Q: What does DFT (r2SCAN) give for Hf3ZrSb2P2 (space group P3m1)?
A: The formation energy is -1.2 eV atom⁻¹.

Q: What does DFT (r2SCAN) give for GaTi4Se8 (space group F-43m)?
A: The formation energy is -1.2 eV atom⁻¹.

Q: What does DFT (r2SCAN) give for MnAu14Al (space group P4/mmm)?
A: The formation energy is -0.1 eV atom⁻¹.

Q: What does DFT (r2SCAN) give for V4MnNi15 (space group P4/mmm)?
A: The formation energy is -0.2 eV atom⁻¹.

Task: estimate the DFT (r2SCAN) result for Ta2MnB2 (space group P4/mbm).
Answer: formation energy -0.7 eV atom⁻¹

Task: estimate the DFT (r2SCAN) result for DySnGe (space group Cmcm).
Answer: formation energy -0.7 eV atom⁻¹

Task: estimate the DFT (r2SCAN) result for BaZrMoN4 (space group P21/m).
Answer: formation energy -1.1 eV atom⁻¹

Q: What does DFT (r2SCAN) give for MgNiSn (space group P4/nmm)?
A: The formation energy is -0.2 eV atom⁻¹.